Computed values

formula & case & functional & remark & binding energy offset of the nickel 2p3/2 photoemission peak from the substrate's own peak [eV] & Ni 2p3/2 XPS shift due to initial-state effects, measured from the substrate's own peak [eV] & final-state contribution to the Ni 2p3/2 core-level shift relative to the substrate peak [eV] \\
\hline
bare NiSi(010), in the setting Pnma, whose b is the shortest axis & surface Ni atom (bonded to 4 Si, and to N of the adsorbate; 0.2 Å above the adsorbate-free surface's top heavy atom) beside intact adsorbed NF3, coverage 0.89 per nm² & r²SCAN ΔSCF on r²SCAN+rVV10 geometries & its lab check passed, but had no case like this; the thin slab distorts; the surface is metastable, as it has a lower form; at best metastable, as a reacted form is lower & -0.72 & -0.68 & -0.04 \\